| Formula | Space group | System | observed | Method | Result |
|---|---|---|---|---|---|
| filled skutterudite LaOs₄As₁₂ | - | - | a = 8.544 Å (filled skutterudite) | r2SCAN | unit cell dimension a 8.578 Å; D_calc 9.464 g cm⁻³; ⟨d_NN⟩ 2.508 Å; d_min(La–first shell) 3.255 Å; first-shell La bond distance (max.) 3.255 Å |
| C₈H₂₆Al₂N₄ | P1̄ | at a pressure of 4.5 GPa | - | vdW-DF | calculated lowest direct bandgap 4.268 eV |